Si(100)-(2×1), with one Cl on each dimer atom versus amorphous SiO2 with 4.1 OH per nm², initial uptake of SiHCl3 with no inhibitor, precursor at 10 Pa by transition-state theory on r2SCAN+rVV10 (no better than guessing on published processes) (remark: this method missed its lab check on sticking probabilities; first steps on ideal surfaces, not a film's selectivity; one patch of a glass that a learned potential made; the limits are for a further step that takes 1 s or no time; the slab has a lower form; this approach missed its lab check on selectivity; uptake on Cl-terminated Si may be too high) -> lower bound on log10 of the uptake rate on chlorine-terminated silicon relative to SiO2 at 400 °C -24.3, lower bound on log10 of the uptake rate on chlorine-terminated silicon relative to SiO2 at 500 °C -22.7, lower bound on log10 of the uptake rate on chlorine-terminated silicon relative to SiO2 at 600 °C -21.5, log₁₀ of the Cl-terminated Si to SiO2 uptake-rate ratio at 400 °C (upper limit) -10.3, log₁₀ of the Cl-terminated Si to SiO2 uptake-rate ratio at 500 °C (upper limit) -8.8, log₁₀ of the Cl-terminated Si to SiO2 uptake-rate ratio at 600 °C (upper limit) -7.6